crystal, space group, system, functional, remark, result
VC (vanadium(IV) carbide), Fm-3m, "cleavage on the (100) plane, both surfaces V–C terminated, initial interplanar distance 2.07 Å at the cleavage plane", DFT-r2SCAN, not checked against measurements, "relaxed work of separation W_sep in the 1×1 surface cell (both surfaces combined) 2.69 J/m2; rigid decohesion energy (sum over both surfaces, no relaxation) 3.54 J/m2; peak tensile stress in unrelaxed cleavage 32.0 GPa; opening δ at σ_max 0.36 Å; unrelaxed cleavage energy per broken bond 0.95 eV"
"NH2/H-terminated Si(100)-(2×1) (one of each per dimer, all NH2 on the same side of the dimer row)", -, "band of the antisymmetric C-H stretch of CH3 bonded to N (the higher in wavenumber of 2 such; 3 modes per cell) at the reacting site after the step N-H* + Hf(NEtMe)4 → N-Hf(NEtMe)3* + HNEtMe, cell covering 1.2 square nanometres", r2SCAN+rVV10, the product may have lower forms, avg. bond length (stretching bonds) 1.095 Å; Cartesian force constant of the bonded pair projected onto the bond axis 29.0 eV/Å²
wurtzite ZnO, P63mc, "vanadium (V, which isn't a vacancy) on Zn's site, net spin 0 μB at charge +3 and 1 μB at charge +2", DFT-r2SCAN, -, mass-weighted displacement ΔQ between charge states +3 and +2 2.07 amu^½ Å; maximum atomic displacement between charge states +3 and +2 0.09 Å
"HfO2:(Sc,H) in the polar Pca2₁ phase, 6.25% cation-site Sc and 3.12% anion-site H", -, "unstressed, one Hf30Sc2O62H2 SQS, uniform polarization inversion, SA-type oxygen displacement across the cation planes, Pbcm structure on the path", DFT (LDA), not checked against measurements, "energy of the switched state relative to the initial state, with the dopant sites unchanged -0.1 meV per formula unit; c-axis spontaneous polarization, half the polarization change on switching 66.2 μC/cm2"
Rh(111)/Pca2_1-Hf0.5Zr0.5O2(111)/Rh(111) junction in short circuit, -, "6 cation planes thick, ordered alloy, fcc Rh strained to fit the film, abrupt single-domain model, polarization counted from cubic fluorite, with 1/2 O added for each outermost cation at its top interface, polarized away from the top interface, at the interface that the polarization points away from", r2SCAN+rVV10, not checked against measurements, 2D density of Zr(film)···Rh(electrode) close contacts 11.0 per nm²; minimum Zr(film)–Rh(electrode) interatomic distance d_min 3.36 Å; interatomic distance averaged over Zr(film)···Rh(electrode) contacts 3.59 Å
a-InZnO (In:Zn = 1:1), -, "O atom (neighbours Zn at 1.93 Å (which has 3 O), In at 2.19 Å (6 O), In at 2.20 Å (6 O), In at 2.32 Å (5 O); 2.56 Å from the defect) at an O vacancy (charge +2; the missing O was bonded to 2 In and 2 Zn; nearest metals Zn at 2.4 Å, In at 2.5 Å, Zn at 2.7 Å, In at 2.8 Å and Zn at 2.9 Å)", DFT-r2SCAN, such values missed their lab check; a learned potential made the glass, ¹⁷O C_Q 2.42 MHz; asymmetry parameter η of the electric field gradient tensor 0.41
V_P + F near the Al2O3/InP(001) interface with In termination, -, "depth 2.0 Å in InP from interface 1, upper cation-terminated InP(001)/Al2O3 interface", DFT-r2SCAN, one site in one model; one charge is only metastable; includes a wider rearrangement of the stack; its depth differs with its charge; the same calculation in HSE06 missed its lab check, "E(+1/0) − E_V, with E_V of InP -0.18 eV; E(0/-1) − E_V, with E_V of InP 1.56 eV; E(0/-2) − E_V, with E_V of InP 1.52 eV"
polar orthorhombic Hf0.75Zr0.25O2 (space group 29) with a cation-site Ti fraction of 6.25%, -, "zero stress, single Hf23Zr7Ti2O64 SQS cell, homogeneous polarization switching with polar and spacer layers interchanged", HSE06 on r2SCAN+rVV10 geometries, another path to the same state is lower, calculated band-gap energy (at the transition state) 5.14 eV
WC (tungsten monocarbide), P-6m2, "vacancy-mediated migration of In, W sublattice, paired with V_W, rich limits at the elemental references or the onset of spontaneous vacancy formation, other compounds not considered", DFT-r2SCAN, this method missed its lab check; diffusion in real samples may be far faster, W-rich activation energy for diffusion via equilibrium vacancies 9.79 eV; C-rich activation energy for diffusion via equilibrium vacancies 9.32 eV
clean (-111)-oriented monoclinic HfO2 surface, -, "surface Hf atom (bonded to 6 O, and to N of the adsorbate; 1.1 Å below the adsorbate-free surface's top heavy atom) beside intact adsorbed HNMe2, adsorbed at a surface density of 0.76 × 10¹⁴ per cm²", r2SCAN on r2SCAN+rVV10 geometries, -, "Hf Bader charge (ground state) 2.64 e; Bader atomic charge q(Hf) in the core-hole final state, hole charge counted 2.76 e"
"aqueous conversion of [Co(C7H5O2)(H2O)5]⁺ (octahedral, quartet, ligand bound by 1 carboxyl O) to [Co(C7H5O2)(H2O)4]⁺ (octahedral, quartet, ligand bound by 2 carboxyl O)", -, "balanced by liquid water; ligand, in any protonation state: benzoate", LC-ωPBE-D3(BJ)/SMD//B3LYP-D4 with no outer waters, not checked against measurements, change in standard Gibbs free energy at 25 °C -6.6 kJ/mol
4H-carborundum, P63mc, "Mg–Mg complex (MgSi–MgSi), h and k Si sites, moment 2 μB for q = 0 and 3 μB for q = -1, metastable structure for q = -1", HISS, the spin is unsure; may be a broken-symmetry spin state; this method missed its lab check, (0/−) CTL above the VBM 1.01 eV; (0/−) CTL below the CBM 2.67 eV
MoH2Cp2 adsorbed on Mo(321) precovered with 10.8 NH per nm², -, 1.67 nm² cell, optB88-vdW//rev-vdW-DF2, "the same calculation in rev-vdW-DF2 missed its lab check on clean surfaces; a pose with a barely broken bond is lower; an adsorbed state may be short-lived; an adsorbate's ring lies on the surface, and has nearly left its metal; it may split as it lands; it binds differently on the clean surface", change in adsorption energy relative to the clean surface (positive = weaker binding) 3.67 eV
Ta solute at the Σ13(320)[001] symmetric tilt grain boundary of fcc Cu, -, "substitutional solute on the Cu site, 4.34 atoms nm⁻²", DFT-r2SCAN, -, shortest Ta-Cu contact 2.68 Å; Ta solute Bader net charge 1.26 e; additional expansion perpendicular to the boundary plane vs. the clean boundary 0.14 Å
TiN (titanium(III) nitride), Fm-3m, "ordered alloy with V on 1 of 8 Ti sites, neutral Ti7VN8 cell of symmetry Fm-3m, in tension along [100], other stresses relaxed", DFT-r2SCAN, -, deformation energy ΔE at 15% strain in tension 207.6 meV atom⁻¹; deformation energy ΔE at 17.5% strain in tension 255.1 meV atom⁻¹; deformation energy ΔE at 20% strain in tension 301.1 meV atom⁻¹
gas-phase dissociative electron attachment e⁻ + MnCp(CO)(NH3) → MnCp(CO)⁻ + NH3, -, -, B2GP-PLYP-D3(BJ)//ωB97X-D3(BJ), not checked against measurements; a ground state's spin is unsure; spin-contaminated, "E_th (thermochemical, 0 K) 0.00 eV"
a-GaZnO (Ga:Zn = 1:2), -, "Zn atom (bonded to 4 O; 3.76 Å from the defect) at an O vacancy (charge +2; the missing O was bonded to 1 Ga and 2 Zn; nearest metals Zn at 2.3 Å, Zn at 2.6 Å, Ga at 2.9 Å, Zn at 3.1 Å and Zn at 3.1 Å)", HSE06 on r2SCAN geometries, such values missed their lab check; a learned potential made the glass, ⁶⁷Zn NMR quadrupolar coupling parameter C_Q -24.7 MHz
the aqueous cleavage of the Si-O bond of Si(OH)3-OGa(OH)2(H2O) (a cluster model of a silicate of Ga) by HF, -, "3 further explicit waters, etchant at 1 mol/L, an alternative to the lowest path found, associative path", LC-ωPBE-D3(BJ)/SMD//B3LYP-D4, "this method missed its lab check; the metal has fewer neighbors than in many solids, so may react far more easily than its film; the metal may hold too few waters; forms with a further bridge, which can be much lower, were left out", largest free energy barrier at 25 °C measured from the reactants or any preceding minimum 58.0 kJ/mol
(101) surface of α-cristobalite SiO2 with 4.9 Q³ silanols/nm², -, "band of the rock of CH3 bonded to O (2 modes per cell) at the reacting site after the step O-H* + SiMe3(OMe) → O-SiMe2(OMe)* + CH4, cell covering 1.6 square nanometres", rev-vdW-DF2, such values missed their lab check in r2SCAN+rVV10; the product may have lower forms, intensity-weighted centroid of the harmonic frequencies 1159 cm^-1
bixbyite diindium trioxide, Ia-3, "Hf–O complex (Hf_In–O_i), S = 1/2 center of charge 0 and roughly C1 symmetry, on the In site coordinated by 6 O at 2.19 Å on average", DFT-HSE06, this charge is never the stable one, total net spin on hafnium atoms -0.02 electrons; total net spin on indium atoms -0.01 electrons; total net spin on oxygen atoms 1.03 electrons
the gas-phase protolysis ZrCl4 + HBr → ZrBrCl3 + HCl, -, -, transition-state theory with Eckart tunneling on ωB97M-V//ωB97X-D3(BJ), this method missed its lab check on rates, log10 k_HPL at 100 °C (k in cm³/molecule/s) -16.9; log10 k_HPL at 200 °C (k in cm³/molecule/s) -16.0; log10 k_HPL at 300 °C (k in cm³/molecule/s) -15.4; log10 k_HPL at 400 °C (k in cm³/molecule/s) -14.9
gas-phase ion-pair formation e⁻ + SbMe2(OSiMe3) → SbMe(OSiMe3)⁺ + CH3⁻ + e⁻, -, -, r2SCAN-D4//ωB97X-D3(BJ), not checked against measurements, "E_th (thermochemical, 0 K) 9.52 eV"
a-InZnO (In:Zn = 1:3), -, "In atom (bonded to 5 O; 3.82 Å from the defect) at an O vacancy (charge +2; the missing O was bonded to 3 In and 1 Zn; nearest metals In at 2.0 Å, Zn at 2.3 Å, In at 2.4 Å, In at 2.7 Å and In at 3.5 Å)", DFT-r2SCAN, "not checked against measurements; a learned potential made the glass; includes a lasting rearrangement of the glass; without the cell's charged background, about 0.2 eV higher per unit of positive charge; with the core hole its sign may differ", initial-state indium 1s core-electron binding energy minus its mean value in the film without defects 0.14 eV; defect-induced initial-state shift in the In 1s binding energy of the same atom 0.28 eV
atomic I adsorbed on Si-terminated MnP-type RhSi(011) (axes b < a < c) precovered with 4.4 PF3 per nm², -, 1.58 nm² cell, optB88-vdW//rev-vdW-DF2, the same calculation in rev-vdW-DF2 missed its lab check on clean surfaces, E_ads (negative if bound) -2.22 eV; change in adsorption energy relative to the clean surface (positive = weaker binding) 0.32 eV
lutetium-doped wurtzite GaN (33.3% of cation sites), -, "(0001) layer biaxially strained by +2%, one Ga32Lu16N48 quasirandom cell, no configurational averaging", DFT-r2SCAN, not checked against measurements, open-circuit longitudinal sound velocity along the c axis 5.61 km s⁻¹
wurtzite AlN, P63mc, "Ti on Al's site next to Zn on Al's site, charge -1, spin 1/2, about Cs symmetry, nucleus: Al with 4 N at 1.85 to 1.90 Å, 3.19 Å from the atom with the most spin, mean of 2 alike", r2SCAN on HSE06 geometries, the isotropic part lacks core polarization, isotropic ²⁷Al HFCC 13.3 MHz; ²⁷Al anisotropic hyperfine constant b (A∥ = a + 2b) 1.01 MHz
β-Si3N4(10-10) with 2.3 HBr/nm² adsorbed on the bare surface, -, simulation cell with a 1.32 nm² cross-section parallel to the surface, r2SCAN+rVV10, "a rebuilt layer, which a real surface needn't reach", "avg. Bader partial charge, added Br on 1 Si -0.73 e; d(Br-Si), mean for added Br bonded to 1 Si 2.210 Å"
Pt(111) surface step *Pt(acac)2 + *H → *Pt(acac) + *Hacac, -, "Hacac: acetylacetone (enol), acac: acetylacetonate", rev-vdW-DF2, "this method missed its lab check; the saddle is only one stage's, and another may be higher; DFT didn't follow the whole path", E_a relative to separately adsorbed reactants 1.34 eV
a single Ru adatom at a close-packed step of V(110), -, -, transition-state theory on PBEsol, the same calculation in r2SCAN+rVV10 missed its lab check on barriers, per-path rate constant for interlayer hopping down the step at 25 °C 1.2e-14 s⁻¹; per-path rate constant for interlayer hopping down the step at 100 °C 2.2e-09 s⁻¹; per-path rate constant for interlayer hopping down the step at 250 °C 0.0022 s⁻¹; per-path rate constant for interlayer hopping down the step at 400 °C 4.5 s⁻¹
the aqueous reaction H2O2 + Sn(OH)3(OSnF(OH)2) → SnF(OH)2(OOH) + Sn(OH)4, -, "undissociated molecules at 1 mol/L in pure water, no explicit solvent", ωB97M-V/C-PCM//B3LYP-D4, checked against only a few measurements, reaction Gibbs energy Δ_rG at 25 °C 19.8 kJ/mol
BaTiO3 (barium metatitanate), P4mm, "tetragonal perovskite structure, tensile loading in the [111] direction, all other stress components relaxed", DFT-PBEsol, "in r2SCAN the structure is unstable, or nearly so, even before it's strained", "σ_true (tension, ε = 13.1%) 13.5 GPa; σ_true (tension, ε = 13.8%) 13.5 GPa"
NbOI2-type monolayer NbOI2, -, "ε = +4% along the M–O chain direction, halogen-bridged axis held fixed, relaxed from a polar initial structure", PBEsol with spin-orbit coupling, not checked against measurements, valence band maximum relative to the vacuum above (at X) -5.219 eV; vacuum-aligned CBM at Y (top-side vacuum reference) -4.157 eV